Calculations on tetragonal Mn$_{2}$Au (I4/mmm, tetragonal) with r²SCAN yield a one-dimensional r.m.s. amplitude of vibration of manganese atoms at 298 K of 0.082 Å and a one-dimensional r.m.s. amplitude of vibration of gold atoms at 298 K of 0.083 Å. With r²SCAN, we obtain for Sr4HfO6 (R-3c) a one-dimensional r.m.s. amplitude of vibration of strontium atoms at 298 K of 0.086 Å, a one-dimensional r.m.s. amplitude of vibration of hafnium atoms at 298 K of 0.064 Å and a one-dimensional r.m.s. amplitude of vibration of oxygen atoms at 298 K of 0.092 Å. With r²SCAN+rVV10, we obtain for rhombohedral CaBi$_{2}$Se$_{4}$ (R$\bar{3}$m, rhombohedral) a one-dimensional r.m.s. amplitude of vibration of calcium atoms at 298 K of 0.104 Å, a one-dimensional r.m.s. amplitude of vibration of bismuth atoms at 298 K of 0.110 Å and a one-dimensional r.m.s. amplitude of vibration of selenium atoms at 298 K of 0.105 Å. With r²SCAN+U, we obtain for triclinic Mg$_{2}$FeTeO$_{6}$ (P1, triclinic) a one-dimensional r.m.s. amplitude of vibration of magnesium atoms at 298 K of 0.075 Å, a one-dimensional r.m.s. amplitude of vibration of iron atoms at 298 K of 0.074 Å, a one-dimensional r.m.s. amplitude of vibration of tellurium atoms at 298 K of 0.054 Å and a one-dimensional r.m.s. amplitude of vibration of oxygen atoms at 298 K of 0.074 Å. Calculations on tetragonal MgTiNi$_{2}$Sb$_{2}$ (I$\bar{4}$2d, tetragonal) with r²SCAN yield a one-dimensional r.m.s. amplitude of vibration of magnesium atoms at 298 K of 0.085 Å, a one-dimensional r.m.s. amplitude of vibration of titanium atoms at 298 K of 0.068 Å, a one-dimensional r.m.s. amplitude of vibration of nickel atoms at 298 K of 0.071 Å and a one-dimensional r.m.s. amplitude of vibration of antimony atoms at 298 K of 0.065 Å. Calculations on GaCrSe3 (Pnma) with r²SCAN yield a one-dimensional r.m.s. amplitude of vibration of gallium atoms at 298 K of 0.106 Å, a one-dimensional r.m.s. amplitude of vibration of chromium atoms at 298 K of 0.091 Å and a one-dimensional r.m.s. amplitude of vibration of selenium atoms at 298 K of 0.100 Å. With r²SCAN, we obtain for CoAs2 (P21/c) a one-dimensional r.m.s. amplitude of vibration of cobalt atoms at 298 K of 0.057 Å and a one-dimensional r.m.s. amplitude of vibration of arsenic atoms at 298 K of 0.062 Å. With r²SCAN, we obtain for tetragonal HfCuGe$_{2}$ (P4/nmm, tetragonal) a one-dimensional r.m.s. amplitude of vibration of hafnium atoms at 298 K of 0.064 Å, a one-dimensional r.m.s. amplitude of vibration of copper atoms at 298 K of 0.083 Å and a one-dimensional r.m.s. amplitude of vibration of germanium atoms at 298 K of 0.074 Å. With r²SCAN+U, we obtain for trigonal CoIrAsO$_{6}$ (P$\bar{3}$1c, trigonal) a one-dimensional r.m.s. amplitude of vibration of cobalt atoms at 298 K of 0.071 Å, a one-dimensional r.m.s. amplitude of vibration of iridium atoms at 298 K of 0.055 Å, a one-dimensional r.m.s. amplitude of vibration of arsenic atoms at 298 K of 0.063 Å and a one-dimensional r.m.s. amplitude of vibration of oxygen atoms at 298 K of 0.072 Å. With r²SCAN, we obtain for monoclinic Y(SeO$_{4}$)F (C2/m, monoclinic) a one-dimensional r.m.s. amplitude of vibration of yttrium atoms at 298 K of 0.085 Å, a one-dimensional r.m.s. amplitude of vibration of selenium atoms at 298 K of 0.083 Å, a one-dimensional r.m.s. amplitude of vibration of oxygen atoms at 298 K of 0.124 Å and a one-dimensional r.m.s. amplitude of vibration of fluorine atoms at 298 K of 0.137 Å. With r²SCAN, we obtain for tetragonal Cu$_{2}$InGaSe$_{4}$ (I$\bar{4}$2m, tetragonal) a one-dimensional r.m.s. amplitude of vibration of copper atoms at 298 K of 0.133 Å, a one-dimensional r.m.s. amplitude of vibration of indium atoms at 298 K of 0.107 Å, a one-dimensional r.m.s. amplitude of vibration of gallium atoms at 298 K of 0.100 Å and a one-dimensional r.m.s. amplitude of vibration of selenium atoms at 298 K of 0.099 Å. Calculations on orthorhombic Ba$_{3}$OTe$_{2}$ (Pnma, orthorhombic) with r²SCAN+rVV10 yield a one-dimensional r.m.s. amplitude of vibration of barium atoms at 298 K of 0.112 Å, a one-dimensional r.m.s. amplitude of vibration of oxygen atoms at 298 K of 0.117 Å and a one-dimensional r.m.s. amplitude of vibration of tellurium atoms at 298 K of 0.116 Å. With r²SCAN, we obtain for tetragonal In$_{4}$GeS$_{3}$ (I4/mmm, tetragonal) a one-dimensional r.m.s. amplitude of vibration of indium atoms at 298 K of 0.108 Å, a one-dimensional r.m.s. amplitude of vibration of germanium atoms at 298 K of 0.100 Å and a one-dimensional r.m.s. amplitude of vibration of sulfur atoms at 298 K of 0.104 Å. With r²SCAN, we obtain for monoclinic Sr$_{2}$(SeO$_{4}$)F$_{2}$ (C2/c, monoclinic) a one-dimensional r.m.s. amplitude of vibration of strontium atoms at 298 K of 0.100 Å, a one-dimensional r.m.s. amplitude of vibration of selenium atoms at 298 K of 0.091 Å, a one-dimensional r.m.s. amplitude of vibration of oxygen atoms at 298 K of 0.121 Å and a one-dimensional r.m.s. amplitude of vibration of fluorine atoms at 298 K of 0.113 Å. Calculations on orthorhombic GdTiO$_{3}$ (Pnma, orthorhombic) with r²SCAN+U yield a one-dimensional r.m.s. amplitude of vibration of gadolinium atoms at 298 K of 0.069 Å, a one-dimensional r.m.s. amplitude of vibration of titanium atoms at 298 K of 0.060 Å and a one-dimensional r.m.s. amplitude of vibration of oxygen atoms at 298 K of 0.078 Å. With r²SCAN, we obtain for hexagonal La$_{3}$CoGaS$_{7}$ (P6$_{3}$, hexagonal) a one-dimensional r.m.s. amplitude of vibration of lanthanum atoms at 298 K of 0.095 Å, a one-dimensional r.m.s. amplitude of vibration of cobalt atoms at 298 K of 0.104 Å, a one-dimensional r.m.s. amplitude of vibration of gallium atoms at 298 K of 0.094 Å and a one-dimensional r.m.s. amplitude of vibration of sulfur atoms at 298 K of 0.097 Å.